Calculated properties

## the gas-phase dissociative ionization e⁻ + CoOI → CoO + I⁺ + 2 e⁻
ωB97M-V//ωB97X-D3(BJ) results
remark: not checked against measurements; includes a large, rough spin-orbit shift
thermodynamic energy threshold E_thr at 0 K: 12.96 eV

## L12 ScIr₃
GGA-PBEsol results
remark: not checked against measurements
squared intraband plasma frequency in energy units, ħ²ω_p²: 44.1 eV²

## amorphous SiOₓ with x = 1.75 (modelled as Si40O70), reaction Si-O + HF → Si-F + H-O of one molecule with one Si-O bond, at one 1.63 Å bond picked for a low product, with the attacked Si bonded to 4 O, and the leaving O to 2 Si at an angle of 139° to the bond
rev-vdW-DF2 on r2SCAN+rVV10 geometries results
remark: barely checked against measurements; the glass is a bond-switching model; probably about 0.2 eV too low, to judge by coupled cluster on molecules
ETS (vs. free gas + empty glass): 0.81 eV
activation barrier ΔE‡ referenced to the molecule's most stable precursor state at the bond: 1.21 eV

## Ru₂Al₃ (space group I4/mmm), Fuchs–Sondheimer p = 0, no grain-boundary scattering, averaged over orientations
PBEsol + a Boltzmann size-effect model results
remark: not checked against measurements; its bulk resistivity comes from a calculation that missed its lab check
295 K resistivity of a square nanowire, 5 nm × 5 nm cross-section: 52.7 μΩ-cm
295 K resistivity of a square nanowire, 10 nm × 10 nm cross-section: 32.5 μΩ-cm
295 K resistivity of a square nanowire, 20 nm × 20 nm cross-section: 22.1 μΩ-cm
295 K resistivity of a square nanowire, 50 nm × 50 nm cross-section: 15.8 μΩ-cm

## 6-cation-layer brookite TiO₂(100) slab in vacuum, indexed using lattice constants 9.2 × 5.4 × 5.1 Å, uncoated, variable-cell relaxation in plane, as-cut area basis
r2SCAN+rVV10 results
remark: not checked against measurements; the k-mesh can miss a band edge
average bulk-based EA of the two surfaces: 5.38 eV

## amorphous phase of In-Ga-Zn-O with 2:1:1 cation stoichiometry, Zn atom (bonded to 4 O; 3.58 Å from the defect) at an O vacancy (charge +2; the missing O was bonded to 1 In and 2 Ga; nearest metals Ga at 2.3 Å, In at 2.5 Å, Ga at 2.6 Å, In at 3.1 Å and In at 3.6 Å)
LAK on r2SCAN geometries results
remark: such values missed their lab check; a learned potential made the glass
⁶⁷Zn quadrupole coupling C_Q (eQV_zz/h): 33.5 MHz

## monoclinic ZrO2 (space group P21/c), interstitial H next to interstitial O, charge 0, spin 1/2, about C1 symmetry, nucleus: Zr with 8 O at 2.10 to 2.40 Å, 2.21 Å from the atom with the most spin
DD-PBE0 on HSE06 geometries results
remark: this charge is never the stable one; the sign means little, as η is near 1
quadrupolar coupling constant of ⁹¹Zr: -32.9 MHz

## amorphous In-Ga-Zn oxide (In:Ga:Zn = 1:1:4), Ga atom (bonded to 5 O; 3.72 Å from the defect) at an O vacancy (charge +2; the missing O was bonded to 1 In and 3 Zn; nearest metals Zn at 2.0 Å, Zn at 2.3 Å, In at 2.4 Å, Zn at 2.6 Å and Zn at 3.3 Å)
r²SCAN results
remark: not checked against measurements; a learned potential made the glass; without the cell's charged background, about 0.2 eV higher per unit of positive charge; with the core hole its sign may differ
initial-state Ga 1s core-level binding energy shift relative to the Ga average in the defect-free film: -0.25 eV
initial-state Ga 1s core-level binding energy shift relative to the same atom in the defect-free structure: 0.08 eV

## reaction CH₃CH₂C(O)CHCCHCHCH* + O* → CH₃CHC(O)CHCCHCHCH* + OH* on the Ru(0001) surface
harmonic transition-state theory on rev-vdW-DF2 results
remark: this method missed its lab check on barriers; the barrier may be too low, as DFT didn't follow the whole path
log10 of the site-normalized forward rate constant in s⁻¹ at unit coverages, 200 °C: 2.0
log10 of the site-normalized forward rate constant in s⁻¹ at unit coverages, 300 °C: 3.8
log10 of the site-normalized forward rate constant in s⁻¹ at unit coverages, 400 °C: 5.2
log10 of the reverse reaction rate per site in s⁻¹ at unit coverages and 300 °C: 5.2

## CaCu₂Si₂ (space group I4/mmm), r2SCAN-optimized geometry
LAK results
(ρ₀λ)_a, constant mean free path: 14.1 ×10⁻¹⁶ Ω m²
(ρ₀λ)_c, constant mean free path: 10.1 ×10⁻¹⁶ Ω m²
ρ×λ figure of merit (constant mean free path, from the isotropic average of the conductivity tensor): 12.4 ×10⁻¹⁶ Ω m²

## diffusion of the Si self-interstitial along the (113) twin boundary in C54 TiSi2, with a the shortest axis and c the longest
RPBE results
remark: not checked against measurements; may depend on the cell's width
E_seg relative to the same defect in bulk TiSi₂ (negative = bound): -1.79 eV

## otherwise unpassivated Si(001)-(2×1), reaction SnH2* → Sn* + H2(g) (elimination from an adsorbed fragment; the group's H leaves with one of its own H atoms) bridging neighbouring atoms of two dimers in one row (Si and Si), A = 2.36 nm² per surface cell
r2SCAN+rVV10 results
remark: a state with two lone dangling bonds may have a lower, spin-polarized form
change in zero-point energy on reaction to the separated products: -0.08 eV

## low quartz (silica), V_Si, charge -1, spin 1/2, about C1 symmetry, nucleus: O with 2 Si at 1.60 to 1.78 Å, part of the defect, 3.0 Å from the atom with the most spin
DD-PBE0 on HSE06 geometries results
remark: this charge is never the stable one
isotropic hyperfine interaction with the oxygen-17 nucleus: 0.27 MHz
¹⁷O dipolar hyperfine coupling T (A∥ = a_iso + 2T): -0.32 MHz
eQV_zz/h at the ¹⁷O nucleus: -7.18 MHz
net spin within the atom's Voronoi cell: -0.001 electrons

## InCp adsorbed on bare β-Ga2O3(010), intact molecule, surface coverage 0.73 nm^-2
r2SCAN+rVV10 results
remark: partly dissociated, with a bond stretched by over 18%; the surface is metastable, as it has a lower form
shortest C-Ga bond length between adsorbate and surface: 2.12 Å
shortest In-O bond length between adsorbate and surface: 2.20 Å
largest change in In-C bond length on adsorption: 1.746 Å
largest change in C–C bond distance upon adsorption: 0.059 Å
largest change in C-H bond length on adsorption: 0.015 Å

## amorphous Ga-Zn-O with Ga:Zn = 1:5, Ga atom (bonded to 4 O; 3.91 Å from the defect) at an O vacancy (charge 0; the missing O was bonded to 2 Ga and 1 Zn; nearest metals Ga at 1.4 Å, Ga at 1.6 Å, Zn at 1.7 Å, Zn at 3.3 Å and Zn at 3.4 Å)
r²SCAN results
remark: such values missed their lab check; a learned potential made the glass
C_Q (e²qQ/h) of ⁷¹Ga: -19.9 MHz
EFG asymmetry parameter η: 0.57

## 4H-silicon carbide, Feᵢ, 4H phase, 1 × 10^20 cm^-3 of defects with charge +2, ignoring scattering by free carriers, mean over crystal directions
PBEsol (partly with r2SCAN force constants) + T-matrix and Boltzmann transport results
remark: the same calculation in r2SCAN missed its lab check on dopants that give free carriers; the defect's scattering is probably a little low
decrease in the lattice contribution to the thermal conductivity at 300 K: 51 %
additional thermal resistivity at 300 K: 2.5 m K/kW

## dissociative electron ionisation of isolated Mg(OH) (products: Mg, OH⁺, 2 e⁻)
B2GP-PLYP-D3(BJ)//ωB97X-D3(BJ) results
remark: not checked against measurements
thermodynamic energy threshold E_thr at 0 K: 16.03 eV

## CoSi₂(111) (bare, Si-Co-Si termination), C atom (bonded to H and 2 C, and to Si and Co of the surface; one of 6 alike) of intact adsorbed benzene, θ = 0.91 nm⁻²
r2SCAN on r2SCAN+rVV10 geometries results
initial-state Bader charge of C (no core hole): -0.39 e
net Bader charge of the core-ionized carbon atom, core-hole charge included: -1.22 e
core-hole-induced increase in the adsorbate's Bader electron count (overestimates CT): 0.87

## isolated neutral O–Tl atom pair, lowest electronic state identified
scalar-relativistic r2SCAN results
splitting between the two lowest-energy electron configurations found (R = 0.2 Å): 0.05 eV
splitting between the two lowest-energy electron configurations found (R = 0.25 Å): 0.03 eV
splitting between the two lowest-energy electron configurations found (R = 0.3 Å): 0.05 eV
splitting between the two lowest-energy electron configurations found (R = 0.35 Å): 0.20 eV
splitting between the two lowest-energy electron configurations found (R = 0.7 Å): 0.25 eV
splitting between the two lowest-energy electron configurations found (R = 0.8 Å): 0.38 eV

## monoclinic HfO2 (space group P21/c), interstitial F next to interstitial H, charge -1, spin 1/2, about C1 symmetry, nucleus: Hf with 7 O at 2.05 to 2.22 Å, 3.39 Å from the atom with the most spin
HSE results
remark: hardly checked against measurements for such a metal; this charge is never the stable one; the orbital term is left out, and may be large; the isotropic part lacks core polarization
¹⁷⁷Hf HFC principal value Aii (lowest in magnitude): 17.2 MHz
¹⁷⁷Hf HFC principal value Aii (second largest in magnitude): 19.5 MHz
¹⁷⁷Hf HFC principal value Aii (greatest in magnitude): 19.7 MHz

## the gas-phase ion-pair formation e⁻ + Si(CF3)Cl → Si(CF3)⁺ (rearranged) + Cl⁻ + e⁻
CCSD(T)//ωB97X-D3(BJ) results
remark: not checked against measurements
thermodynamic energy threshold E_thr at 0 K: 7.50 eV

## polar orthorhombic (Pca21) Hf₀.₅Zr₀.₅O₂ with Si on 6.25% of the cation sites, fully relaxed Hf₁₅Zr₁₅Si₂O₆₄ supercell, one special quasi-random structure
HSE results
remark: the polar phase is strongly distorted; the cell is held, and may deform if free
orientationally averaged static dielectric constant, clamped cell: 25.2
static dielectric tensor component ε11 at fixed strain, with 1 along the long axis a: 19.0
static dielectric constant along b at fixed strain: 27.2
low-frequency dielectric constant along [001], the polar axis, at constant strain: 29.4

## Al(111) slab, initially bare, with F surface coverage of 10.9 atoms per square nanometre, surface area of 0.83 nm² per cell
r2SCAN+rVV10 results
remark: a rebuilt layer, which a real surface needn't reach
average Bader charge, before surface modification, on surface Al atoms that receive 1 added F: 0.01 e
mean net atomic charge (Bader) after modification, surface Al with 1 added F neighbors: 0.45 e
mean Al–Al back-bond length before modification, for back bonds that stay intact, surface Al bonded to 1 of the added F: 2.836 Å
dbb(Al–Al), mean over intact back bonds, after modification, surface Al bonded to 1 added F: 2.838 Å

## the gas-phase reaction TiCp(OMe)3 + H2O → Ti(OH)(OMe)3 + CpH
ωB97M-V//PBE0-D3(BJ) results
remark: not checked against measurements
ΔH_rxn at 298 K: 7.6 kJ/mol
Gibbs free energy of reaction at 298 K and 1 bar: -9 kJ/mol
Gibbs free energy of reaction at 500 K and 1 bar: -19 kJ/mol
Gibbs free energy of reaction at 700 K and 1 bar: -28 kJ/mol

## gas-phase reaction InH2(CF3) → InH + CHF3
r2SCAN-D4//PBE0-D3(BJ) results
remark: not checked against measurements
Δ‡H at 298 K (one step): 193.0 kJ/mol

## Ru(cyclo[CH₂CHCHCHCHCH])(CO)₃* dissociation on Al-terminated RuAl(100) (forming Ru(CO)₃* + cyclo[CH₂CHCHCHCHCH]*)
harmonic transition-state theory on optB88-vdW//rev-vdW-DF2 results
remark: the same calculation in rev-vdW-DF2 missed its lab check on barriers
log10 of the forward rate coefficient in s⁻¹ at 200 °C: 12.2
log10 of the forward rate coefficient in s⁻¹ at 300 °C: 12.3
log10 of the forward rate coefficient in s⁻¹ at 400 °C: 12.4
log10 of the reverse reaction rate per site in s⁻¹ at unit coverages and 300 °C: -5.3

## amorphous Si₃N₄ surface with 4.3 NH₂ nm⁻² and 4.3 NH nm⁻², (benzene)(1,3-cyclohexadiene)ruthenium adsorbed on a full inhibitor layer of acetylacetone (enol) (bound by Hacac + NH2* → C5H7O2* + NH3; 3.4 per nm²), A = 1.16 nm², P = 10 Pa
transition-state theory on HSE06-D3(BJ)//r2SCAN+rVV10 results
remark: not checked against measurements; one patch of a glass that a learned potential made; the slab has a lower form; with estimated vibrations
lg θeq for molecular adsorption at 250 °C, with no reactions considered: -8.6

## gas-phase reaction Cu(NEt2) → Cu(NHEt) + C2H4
PBE0-D3(BJ) results
remark: not checked against measurements
ΔH_rxn at 298 K: 94.7 kJ/mol
ΔS(298 K, 1 bar) for the reaction: 167 J/(mol K)

## elementary step CHCHCCHCHCHC* + * → CCHCHCHC* + C₂H₂* on Rh(111)
r2SCAN+rVV10//rev-vdW-DF2 results
remark: not checked against measurements; the slab's lower magnetic state isn't used
surface reaction energy ΔE, each adsorbate in its own cell: -0.06 eV

## H interstitial near the Al₂O₃/GaN(0001) interface, N-face (0001̄) GaN against a-Al₂O₃, interface 2, 2.0 Å into the amorphous side, neighbours 1 O (charge +1) or 2 Al (charge -1)
HSE results
remark: one site in one model; its depth differs with its charge; this method missed its lab check; includes rebonding
total mass-weighted displacement, +1/-1: 12.3 amu^½ Å

## interstitial N at the coincidence interface of Si-terminated CoSi2(111) with Si-terminated 3C-SiC(111), one solute atom per 1.10 nm², matched at 9:13 surface cells, rotated by 13.9°, SiC strained by 1.5% and 1.5%
RPBE results
remark: the same calculation in r2SCAN missed its lab check; an idealized interface, with no sites tried inside the SiC; includes a transfer of charge that parted faces wouldn't have
solute-induced change in the work of separation per solute atom in the Rice-Wang model, solute on the SiC side after fracture (negative = embrittling): -0.78 eV

## CH₃CCH* → CH₃CC* + H* on Cu(111)
optB88-vdW//rev-vdW-DF2 results
remark: the same calculation in rev-vdW-DF2 missed its lab check
ETS − EIS, with the adsorbed reactant as initial state: 1.56 eV
transition-state level on the energy profile, with the gas-phase reactant as zero: 0.31 eV